GFN1-xTB (tight binding) gives a two-dimensional structure of zirconium sulfide (ZrS2) (uniaxial strain of +1.5% parallel to the shortest primitive vector, no Poisson relaxation) a lowest ω_opt(Γ) (< 0 if imaginary) of 154.1 cm^-1.

SevenNet-0 (machine-learned potential) predicts that scrutinyite-type SnO2 has a lowest ω_opt(Γ) (< 0 if imaginary) of 123.2 cm^-1.

MACE-MPA-0 (machine-learned potential) gives vanadium tungsten silicide (VWSi4) in F222 a lowest ω_opt(Γ) (< 0 if imaginary) of 155.8 cm^-1.

r2SCAN+rVV10 gives ordered Mg0.5Zn0.5O in P3m1 a lowest ω_opt(Γ) (< 0 if imaginary) of 133.3 cm^-1.

GFN1-xTB (tight binding) predicts that 4H-SiC (under an applied pressure of 5 GPa) has a lowest ω_opt(Γ) (< 0 if imaginary) of 168.3 cm^-1.

PBEsol predicts that Sn2GeSiO8 in Cmmm has a lowest ω_opt(Γ) (< 0 if imaginary) of 120.5 cm^-1, a mean clamped-ion dielectric constant of 4.358 and a n_avg (long-wavelength limit, mean over directions) of 2.088.

SevenNet-l3i5 (machine-learned potential) gives Hf2ZrTiS8 in P-42m a lowest ω_opt(Γ) (< 0 if imaginary) of 54.24 cm^-1.

PBE gives indium scandium oxide (InScO3) in P63/mmc a lowest ω_opt(Γ) (< 0 if imaginary) of 68.32 cm^-1.

PBEsol predicts that SrHF in F-43m ((001) plane strained biaxially by -1.5%) has a lowest ω_opt(Γ) (< 0 if imaginary) of 231.7 cm^-1 and a mean clamped-ion dielectric constant of 2.844.

PET-OMAD-S+D3(BJ) (machine-learned potential) predicts that YSc2N3 in P-3m1 (+0.8% uniaxial strain along [1-100]) has a lowest ω_opt(Γ) (< 0 if imaginary) of 157.2 cm^-1.

SevenNet-l3i5 (machine-learned potential) gives manganese nickel nitride (MnNi3N) in P4/mmm a lowest ω_opt(Γ) (< 0 if imaginary) of -286.4 cm^-1.

PET-MAD-S 1.6 (machine-learned potential) gives MgHgS2 in R3m (-1.6% uniaxial strain along [11-20]) a lowest ω_opt(Γ) (< 0 if imaginary) of 45.49 cm^-1.

PBE predicts that HfO2 in P42/nmc (+2% biaxial strain in the (001) plane) has a lowest ω_opt(Γ) (< 0 if imaginary) of -62.53 cm^-1.

r2SCAN+rVV10 gives lead aluminum tantalum oxide (Pb2AlTaO6) in Fm-3m (lattice fixed to that of Ba2AlTaO6) a lowest ω_opt(Γ) (< 0 if imaginary) of -50.24 cm^-1.

LDA predicts that Tl2TeCl6 in Fm-3m (under uniaxial strain of +2% in the [001] direction, other dimensions fixed) has a lowest ω_opt(Γ) (< 0 if imaginary) of -50.45 cm^-1.

PBEsol predicts that cubic perovskite CaSnO3 has a lowest ω_opt(Γ) (< 0 if imaginary) of -140.7 cm^-1.

MACE-MPA-0 (machine-learned potential) predicts that CaSrNb2O6 in P4/mmm has a lowest ω_opt(Γ) (< 0 if imaginary) of -157.7 cm^-1.

PET-OMAD-S (machine-learned potential) predicts that W2MoSe9 in Cmmm has a lowest ω_opt(Γ) (< 0 if imaginary) of -103.4 cm^-1.

PBE gives LaB6 in Pm-3m (+3% shear strain between [110] and [001]) a lowest ω_opt(Γ) (< 0 if imaginary) of 167.1 cm^-1.

PET-OMAD-S (machine-learned potential) gives ordered ZnSe0.5Te0.5 in P3m1 (shear strain of +1.5% between the [11-20] and [1-100] directions) a lowest ω_opt(Γ) (< 0 if imaginary) of 44.22 cm^-1.

PBE predicts that purple gold (AuAl2) has a lowest ω_opt(Γ) (< 0 if imaginary) of 218.9 cm^-1.

PET-MAD-S 1.6 (machine-learned potential) gives zinc indium aluminum oxide (Zn3InAlO6) in R3m (uniaxially strained by -1% along [0001]) a lowest ω_opt(Γ) (< 0 if imaginary) of 54.69 cm^-1.

vdW-DF-cx gives BN in P-6m2 (shear strain of +1.5% between the [1-100] and [0001] directions) (remark: doubtful: differences from other cells or methods may come from unequal k-meshes, smearings or other settings) a lowest ω_opt(Γ) (< 0 if imaginary) of 57.23 cm^-1.

MACE-MPA-0 (machine-learned potential) predicts that zirconium tantalum silicide (ZrTa3Si4) in Cmc21 has a lowest ω_opt(Γ) (< 0 if imaginary) of 56.06 cm^-1.

PET-OMat-S+D3(BJ) (machine-learned potential) gives Al8Se5S3 in P3m1 a lowest ω_opt(Γ) (< 0 if imaginary) of 15.80 cm^-1.

PBE gives CdS in P63mc (on the lattice of CdSe) a lowest ω_opt(Γ) (< 0 if imaginary) of 45.95 cm^-1.

PBEsol gives ordered In0.5Ga0.5N in P3m1 (uniaxially strained by -0.5% along [11-20]) a lowest ω_opt(Γ) (< 0 if imaginary) of 105.1 cm^-1.

PET-MAD-S 1.6 (machine-learned potential) gives ordered Ta0.5Nb0.5C in R-3m ((0001) biaxial strain, ε∥ = +3%, ε⊥ = 0) a lowest ω_opt(Γ) (< 0 if imaginary) of 75.49 cm^-1.

GFN1-xTB (tight binding) gives GeSi3 in R3m a lowest ω_opt(Γ) (< 0 if imaginary) of 79.56 cm^-1.

PET-OMAD-S (machine-learned potential) predicts that GaSb in P4/mmm (at 3 GPa) has a lowest ω_opt(Γ) (< 0 if imaginary) of 65.59 cm^-1.

SevenNet-l3i5 (machine-learned potential) predicts that SnGeSi2Se8 in Imm2 has a lowest ω_opt(Γ) (< 0 if imaginary) of -132.4 cm^-1.

PET-OMat-S (machine-learned potential) gives ZrVSiGe in Pmm2 a lowest ω_opt(Γ) (< 0 if imaginary) of 134.9 cm^-1.